Substitutional In on the Pb site (site 3 of 3) in tetragonal Pb3ZnO4 in #99 (doped with 16.7% indium) was studied in PBE+D3(BJ), where its total spin moment per cell equals 1 μB and its maximum atom-resolved spin moment equals 0.262 μB.
Within HSEsol, a (110) thin film of InAs (thickness of about 9 Å, with substitution of the outermost As by P) is found to have an E_vac − E_CBM of 4.01 eV.